DFT results

A neutral Br interstitial in TaCl3Br (space group Immm) (30-atom cell) was studied in r2SCAN+D3(BJ), where its maximum host-atom displacement Δr_max equals 1.841 Å.
GeO10SiSn2Zn2 (space group C2, no. 5) was studied in r2SCANh, where its theoretical band gap E_g equals 3.83 eV.